Simulation summary

Crystal & Symmetry & Method & Remark & Excess enthalpy over a mechanical mixture of F$\bar{4}$3m AgBr and F$\bar{4}$3m CuBr [meV/atom] \\
\hline
Cu$_{3}$AgBr$_{4}$ & P$\bar{4}$3m & PW91 & doubtful: it includes the strain energy of another functional's geometry & 8.141 \\
CuAgBr$_{2}$ & P$\bar{4}$m2 & PBEsol & doubtful: it includes the strain energy of another functional's geometry & 5.496 \\
CuAg3Br4 & P-43m & PW91 & doubtful: it includes the strain energy of another functional's geometry & 2.575 \\